Computed values

formula  space group  method  ΔHf [eV per atom]
tetragonal Cr2Mn3Ga  P4/mmm  r²SCAN  -0.06
orthorhombic RbCd2Cl5  Cmcm  r2SCAN+rVV10  -1.65
tetragonal Cs2GaF5  P4/mmm  r²SCAN  -3.05
monoclinic C3HI2NS  P21/c  r2SCAN+rVV10  0.28